First-principles data

DFT-HSE06 predicts that rhombohedral Sn3S2Cl2 (space group No. 166) has a theoretical Eg^dir of 0.86 eV. DFT-HSE06 gives trigonal LiSr2NCl2 (space group No. 164) a theoretical Eg^dir of 3.21 eV. DFT-r2SCAN predicts that trigonal Na2Sn2Ge2O7 (space group No. 150) has a theoretical Eg^dir of 3.21 eV. DFT-HSE06 predicts that orthorhombic AcCuOS (space group No. 67) has a theoretical Eg^dir of 2.53 eV. HSE06+D3 gives trigonal CuSH (space group No. 164) a theoretical Eg^dir of 1.77 eV, a mass per unit volume of 3.83 g/cm^3 and a signed distance to the hull of all other phases (positive above) of 80 meV/atom. DFT-HSE06 predicts that Ba3Ge4Te (space group I4/mcm) has a theoretical Eg^dir of 0.99 eV. DFT-HSE06 predicts that RbMg2Ta3O10 (space group P4/mmm) has a theoretical Eg^dir of 3.81 eV, a mass per unit volume of 6.13 g/cm^3 and a signed distance to the hull of all other phases (positive above) of 245 meV/atom. DFT-r2SCAN gives hexagonal LuNbN2 (space group No. 194) a theoretical Eg^dir of 0.34 eV. r²SCAN+rVV10 predicts that tetragonal RbHTe (space group No. 129) has a theoretical Eg^dir of 2.06 eV. DFT-HSE06 gives PbBi2S4 (space group R-3m) a theoretical Eg^dir of 1.57 eV. DFT-HSE06 gives BeC7N2 (space group I-4m2) a theoretical Eg^dir of 4.05 eV. DFT-HSE06 gives LiWO3(OH) (space group P-1) a theoretical Eg^dir of 5.10 eV. DFT-HSE06 predicts that trigonal Rb2Ga2As2O7 (space group No. 164) has a theoretical Eg^dir of 5.59 eV, a mass per unit volume of 3.96 g/cm^3 and a signed distance to the hull of all other phases (positive above) of -42 meV/atom. DFT-HSE06 gives KBeAs (space group Cmcm) a theoretical Eg^dir of 1.88 eV, a mass per unit volume of 2.55 g/cm^3 and a signed distance to the hull of all other phases (positive above) of 24 meV/atom. DFT-HSE06 predicts that hexagonal PI3 (space group No. 185) has a theoretical Eg^dir of 2.70 eV. DFT-HSE06 gives tetragonal CsCd4As2I3 (space group No. 131) a theoretical Eg^dir of 1.83 eV and a theoretical band-gap energy (incl. SOC) of 1.68 eV. DFT-HSE06 gives hexagonal ZrCl2 (space group No. 194) a theoretical Eg^dir of 2.06 eV. DFT-HSE06 predicts that hexagonal Tl3OCl (space group No. 194) has a theoretical Eg^dir of 2.16 eV, a mass per unit volume of 8.08 g/cm^3 and a signed distance to the hull of all other phases (positive above) of 35 meV/atom. DFT-HSE06 predicts that monoclinic TiOF2 (space group No. 6) has a theoretical Eg^dir of 4.43 eV and a mass per unit volume of 3.03 g/cm^3. When TiOF2 (cubic, Pm-3m) is measured, the density is 3.09 g/cm³ (X-ray diffraction). DFT-HSE06 gives NiSe6I2 (space group P-1) a theoretical Eg^dir of 1.56 eV. DFT-HSE06 predicts that rhombohedral Mg2NCl (space group No. 166) has a theoretical Eg^dir of 3.71 eV. DFT-HSE06 gives CsHBr2 (space group I4/mcm) a theoretical Eg^dir of 5.82 eV. DFT-HSE06 gives rhombohedral Rb4LiBiSe (space group No. 160) a theoretical Eg^dir of 0.60 eV, a mass per unit volume of 3.26 g/cm^3 and a signed distance to the hull of all other phases (positive above) of 73 meV/atom. DFT-HSE06 gives LiYMgAs2 (space group P3m1) a theoretical Eg^dir of 2.45 eV, a mass per unit volume of 4.16 g/cm^3 and a signed distance to the hull of all other phases (positive above) of 33 meV/atom.